Simulation summary

| compound | case | theory | remark | EB(Ir 4f7/2) (EF = 0, calibrated to one experimental line) [eV] | Ir 4f7/2 chemical shift referenced to the substrate's own Ir 4f7/2 line [eV] |
|---|---|---|---|---|---|
| bare Ir(111) surface | surface Ir atom (bonded to 9 Ir, and to N of the adsorbate; 0.1 Å above the adsorbate-free surface's top heavy atom; one of 2 alike) beside the adsorbed product of the step Hf(NMe2)4 → Hf(NMe2)3* + NMe2*, at a coverage of 0.98/nm² | PBEsol ΔSCF on r²SCAN+rVV10 geometries | its lab check passed, but had no case like this; the product may have lower forms | 60.55 | -0.26 |